With r2SCAN, we obtain for Al (space group Fm-3m) (under a constant hydrostatic pressure of 8 GPa, in tension along [111], other stresses relaxed, stress and strain counted from the hydrostatic state) (remark: past the first instability in r2SCAN) a separation of the neighboring aluminum atoms pulled apart most under tensile loading to 35% strain of 3.395 Å.

With CCSD(T)//ωB97X-D3(BJ), we obtain for the gas-phase dissociative electron attachment e⁻ + HfHF3 → HfHF2 + F⁻ (remark: not checked against measurements) an Eth (thermochemical, 0 K) of 3.81 eV.

Calculations on the gas-phase dissociative electron attachment e⁻ + GaMe(OiPr) → Ga(OiPr) + CH3⁻ with B2GP-PLYP-D3(BJ)//ωB97X-D3(BJ) (remark: not checked against measurements) yield an Eth (thermochemical, 0 K) of 0.89 eV.

With LDA, we obtain for a rutile-type TiO₂–SiO₂ superlattice with (001) interfaces (3/3 cation-layer stacking, stress-free Amm2 structure, axes of the ideal rutile cell, a ≤ b) (remark: not checked against measurements) a cell length a of 4.337 Å, a unit-cell edge length b of 4.337 Å, a unit cell parameter c of 2.832 Å, a V/f.u. of 26.64 Å3 and a greatest deviation of any interaxial angle from 90° of 0.4 °.

Calculations on the reaction in water in which HF, acting with acetic acid, cleaves the Si–O bond of a Si(OH)₃-OSiH₃ cluster used to model SiO₂ (explicit solvation by 3 extra waters, 1 molar etchant in preassociated form, associative channel) with PBE0-D3(BJ)/SMD//B3LYP-D4 (remark: this method missed its lab check) yield a G_rel of the reactant complex (RC) at 25 °C, with the infinitely separated reactants set to zero of 12.7 kJ mol⁻¹, a G(TS1) − G(separated reactants) for Si–F formation at 25 °C of 45.6 kJ mol⁻¹, a free energy of intermediate 1 (adduct) at 25 °C with respect to the separated reactants of 37.4 kJ mol⁻¹, a ΔG(separated reactants → TS3) at 25 °C with 2 H transfers in TS3 of 43.9 kJ mol⁻¹, a Gibbs free energy of the third intermediate (adduct) relative to the separated reactants at 25 °C of 42.1 kJ mol⁻¹ and a Gibbs free energy change from the separated reactants to the product complex at 25 °C of 3.9 kJ mol⁻¹.

Calculations on the reaction CH3Cl(g) → CH3* + Cl* (dissociative adsorption; CH3 goes to the C atom and Cl to the Si atom) at an atom of a step's edge and a top atom bonded to it (bare Si and bare C) on 4H-SiC(0001̄) with single-bilayer steps and hydrogen passivation everywhere but the reaction site (2.62 nm² surface cell) with RPBE//r2SCAN+rVV10 (remark: not checked against measurements) yield an adsorption energy before reaction, E(adsorbed) − E(separated) of 0.08 eV and a ΔE_rxn from the separated reactants to the product of -3.03 eV.

With r2SCAN+rVV10, we obtain for C₂H₆ on fluorinated α-Al₂O₃(0001) with 15.3 bridging F/nm² (coverage 0.73 × 10¹⁴ cm⁻², molecular state) a surface preparation energy (distortion to the adsorption geometry) of 0.00 eV, an adsorbate strain energy (distortion/interaction analysis) of 0.00 eV, an adsorbate-surface interaction energy E_int at the adsorbed geometry of -0.17 eV and a nonlocal dispersion component of E_ads of -0.13 eV.

With r2SCAN, we obtain for a Ge dangling bond with two Ge and one Si back-bond near the SiO₂/Si₀.₂₅Ge₀.₇₅(001) interface, the Si₀.₂₅Ge₀.₇₅ relaxed (Si₀.₂₅Ge₀.₇₅ side of interface 2, d = 0.5 Å) (remark: one site in one model; the same calculation in HSE06 failed its lab check on Si and SiC) an effective electron correlation energy, U_eff, of the defect in charge state 0 of 0.68 eV.

Calculations on an O atom (bonded to 1 In, 1 Ga and 2 Zn; 2.99 Å from the defect) at an O vacancy (charge 0; the missing O was bonded to 2 In and 2 Zn; nearest metals Zn at 1.7 Å, In at 2.0 Å, Zn at 2.3 Å, In at 2.5 Å and In at 3.2 Å) in amorphous 3:1:2 indium-gallium-zinc oxide with r2SCAN (remark: not checked against measurements; a learned potential made the glass; it may ionize in a larger cell; with the core hole its sign may differ) yield an initial-state O 1s core-level shift (CLS) from the mean O binding energy in the defect-free film of 0.49 eV and an initial-state O 1s core-level shift (CLS) from the same atom's binding energy in the pristine structure of 0.17 eV.

With PBE0-D3(BJ)/SMD//B3LYP-D4 with no outer waters, we obtain for the complexation equilibrium [Ru(H₂O)₆]²⁺ + C₂H₄NO₂⁻ ⇌ [Ru(C₂H₄NO₂)(H₂O)₄]⁺ + 2 H₂O in water (ligand, in any protonation state: glycinate) (remark: the same calculation in ωB97M-V/SMD missed its lab check; the method's mean absolute error on like measurements is 8.8 log units) a binding constant expressed as log10 K at 25 °C of 20.6.

Calculations on methoxo(methyl)bis(methylcyclopentadienyl)hafnium adsorbed on a full inhibitor layer of trimethoxy(propyl)silane (bound by Si(nPr)(OMe)3 + H* → SiC5H13O2* + CH4O; 2.5 per nm²) on amorphous HfO2 with 6.7 OH per nm² (1.19 nm² cell) with transition-state theory on r2SCAN+rVV10 (remark: not checked against measurements; one patch of a glass that a learned potential made; with estimated vibrations) yield an Arrhenius Ea for molecular desorption at 250 °C of 0.72 eV, a base-10 logarithm of the Arrhenius A factor for non-dissociative desorption in s⁻¹ at 250 °C of 18.8, a common logarithm of k_des in s⁻¹ for the molecularly adsorbed species leaving intact at 150 °C of 10.2, a common logarithm of k_des in s⁻¹ for the molecularly adsorbed species leaving intact at 250 °C of 11.8 and a common logarithm of k_des in s⁻¹ for the molecularly adsorbed species leaving intact at 350 °C of 12.9.

With PBE0-D3(BJ)//ωB97X-D3(BJ), we obtain for gaseous Mo(C4H6)⁻ (sextet, anion of: (butadiene)molybdenum) (remark: a ground state's spin is unsure) a ΔE_elec (quartet − sextet) of -0.04 eV.